When the ligand transfer F* + In(CH3)3 → CH3* + InF(CH3)2, which hands CH3 to a top Zr atom (originally bonded to 6 F) on ZrF4(-111) in the β phase (cell area 1.80 nm²) is calculated with r²SCAN+rVV10, the bond length of the newly formed C–Zr bond in the product state is 2.18 Å.